Within HSE06, a silver substitutional on silicon in 3C-silicon carbide (charge-neutral, N↑ − N↓ = 3) (remark: from a small supercell, whose images affect the defect strongly) is found to have an Ag-C bond length (4 nearest C atoms) of 2.13 angstrom and a k_stretch(Ag–C) for the 4 nearest C atoms of 6.3 eV/Å².